ωB97M-V/SMD//B3LYP-D4 with no outer waters predicts that [Zn(C3H4N2)2(H2O)4]²⁺(aq) (octahedral, singlet, ligand bound by 2 ring N, protonated at ring N ×2; ligand, in any protonation state: imidazole) has a lowest Wiberg bond order from Zn to the ligand's ring N of 0.16, a highest Wiberg bond order from Zn to the ligand's ring N of 0.17 and a Wiberg bond order from Zn to water of 0.09.